Task: estimate the r²SCAN+rVV10 result for a gain peak (mostly the O-H stretch of OH bonded to Si) in the infrared difference spectrum (after less before, reacting groups only, field normal to the surface, 20 cm-1 line width) of the step O-HfBr3* + NH3 → O-HfBr2(NH2)* + HBr (earlier: HfBr4 binds at O-H and loses Br as HBr) on α-cristobalite SiO2(101) with 4.9 single silanols per nm² (1.6 nm² cell) (remark: such values missed their lab check in r2SCAN+rVV10; the product may have lower forms).
Answer: harmonic vibrational frequency 3828 cm-1

Task: estimate the PBEsol ΔSCF on HSE06 geometries result for an N atom (bonded to 4 Ga at 1.98 to 2.13 Å and 1 Al at 2.21 Å; 4.9 Å from the defect's centre; 1.2 Å into the Al0.25Ga0.75N from the interface at the Ga face (0001) of GaN) at an N vacancy (charge +3; 6.1 Å into the Al0.25Ga0.75N from the interface at the Ga face (0001) of GaN) in a stack of pseudomorphic Al0.25Ga0.75N on GaN(0001) (remark: atoms' shifts narrowly missed their lab check; one small model of the interface; the alloy is an ordered stand-in; includes this model's interface dipole).
Answer: ΔE<sub>B</sub>(N 1s) with respect to the mean E<sub>B</sub> inside the GaN without the defect 1.13 eV, initial-state term of the N 1s XPS chemical shift, measured from the mean peak position within the GaN layer of the defect-free model 1.25 eV and final-state contribution to the N 1s binding-energy shift relative to the mean line inside defect-free GaN -0.12 eV

Task: estimate the optB88-vdW//rev-vdW-DF2 result for the reaction Co(tmeda)Cl2(g) + H2O2(g) → Co(s) + tmeda(g) + O2(g) + 2 HCl(g) (tmeda: tetramethylethylenediamine) (remark: this method missed its lab check, putting depositions too far uphill).
Answer: ΔE<sub>el</sub> for the reaction 2.26 eV, Gibbs free energy of reaction at 200 °C and 1 bar partial pressure of each gas 0.68 eV, Gibbs free energy of reaction at 300 °C and 1 bar partial pressure of each gas 0.42 eV and Gibbs free energy of reaction at 400 °C and 1 bar partial pressure of each gas 0.15 eV

Task: estimate the r²SCAN+rVV10 on rescaled rev-vdW-DF2 geometries result for F in-diffusion at γ-TiAl(110) with Al termination (indices of the four-atom cell, the most weakly bound atom of an adsorbed layer of 10.2 F atoms/nm² (7 per cell), with the others left on the surface, from its most stable site on the surface to that up to 2.15 Å deep) (remark: not checked against measurements; the slab may have a lower magnetic state; a lower route may have been missed).
Answer: zero-point-exclusive overall barrier height 2.48 eV

Task: estimate the hybrid DFT (HSE06) result for N on O's site next to Sc on Hf's site in monoclinic HfO2 (P21/c) (charge -1, spin 1/2, on the O site with 4 Hf at a mean 2.20 Å, about C1 symmetry, nucleus: O with 4 Hf at 2.12 to 2.29 Å, 2.61 Å from the atom with the most spin) (remark: this charge is never the stable one; the sign means little, as η is near 1).
Answer: electric quadrupole interaction constant eQV_zz/h of O-17 -0.70 MHz and quadrupolar asymmetry parameter η<sub>Q</sub> 0.93

Task: estimate the PBEsol ΔSCF on r²SCAN+rVV10 geometries result for an N atom (bonded to 2 C and Hf, and to Ru of the surface; one of 2 alike) of intact adsorbed Hf(NEtMe)4 on Ru(0001), with a quarter layer of O in hcp hollows (2×2) (coverage 0.57 per nm²) (remark: its lab check passed, but had no case like this).
Answer: N 1s binding energy (referenced to the Fermi level, calibrated to one measured line) 398.12 eV

Q: What does hybrid DFT (HSE06) give for Cl on O's site next to Cl on O's site in α-Al2O3 (R-3c) (charge +1, spin 1/2, about C1 symmetry, nucleus: O with 4 Al at 1.84 to 1.97 Å, 2.63 Å from the atom with the most spin) (remark: this charge is never the stable one)?
A: The ¹⁷O A-tensor eigenvalue of smallest magnitude is -111 MHz, the intermediate-magnitude principal value of the ¹⁷O hyperfine tensor is -111 MHz, the ¹⁷O A-tensor eigenvalue of largest magnitude is -145 MHz and the A<sub>iso</sub>^core(¹⁷O) is 7.37 MHz.

Q: What does DFT (r2SCAN) give for Ar solute atom at the [001] symmetric tilt Σ5 (310) grain boundary in face-centred cubic Cu (solute swapped for a Cu atom 1.6 Å from the plane of the boundary, one per 0.81 nm² of boundary area) (remark: this method missed its lab check)?
A: The segregation energy from substitutional solution in bulk copper (negative when the solute is bound) is -0.88 eV.

Q: What does HSE06 ΔSCF on r²SCAN+rVV10 geometries give for an O atom (in CH3O; bonded to C, and to In of the surface) of the adsorbed product of the step MeOH → OMe* + H* (MeOH dissociates at a bond to H) on InP(110) (clean surface) (adsorbed at a surface density of 0.68 × 10¹⁴ per cm²) (remark: not checked against measurements; the product may have lower forms)?
A: The ΔBE(O 1s) vs. O bonded to H and C in MeOH(g) is -4.65 eV.

Q: What does DFT (r2SCAN) give for a defect pair of a B-on-Ga substitution and a Mn-on-Ga substitution in wurtzite gallium mononitride (charge -1, C1 symmetry, local vibrational mode: the 2nd highest of 7) (remark: may lie within the host's longitudinal optical band)?
A: The harmonic frequency is 761 cm-1 and the mode wavenumber in the harmonic approximation (defect B as B-10 rather than B-11) is 772 cm-1.

Q: What does r²SCAN + harmonic transition-state theory give for an extra Cl atom in amorphous Ti42Si8N50 (mean over cells, no tunneling) (remark: not checked against measurements; a most stable site has a host atom moved to another place, and a lower one may have been missed; the glass itself settled at a site, which makes this unsure; a site's energy may be too low, if the glass itself settled; the glass itself settled at a saddle, which makes this unsure; mostly host atoms move at a saddle, so the prefactor is poor; for H in metallic glasses such barriers are mostly above the measured ones; a learned potential made the glass; may be off by several orders of magnitude)?
A: The base-10 logarithm of the diffusivity in m²/s at 25 °C is -76.2, the base-10 logarithm of the diffusivity in m²/s at 100 °C is -62.2 and the base-10 logarithm of the diffusivity in m²/s at 400 °C is -37.6.

Task: estimate the DFT (PBEsol) result for the band of the rock of CH3 bonded to N (the 2nd highest in wavenumber of 3 such; one mode per cell) at the reacting site after the step SiMe3* → SiMe2* + Me* (earlier: SiMe3(NMe2) dissociates at its bond to NMe2) on clean Al(111) (1.1 nm² surface cell) (remark: such values missed their lab check in r2SCAN+rVV10; the product may have lower forms).
Answer: harmonic vibrational frequency 1113 cm-1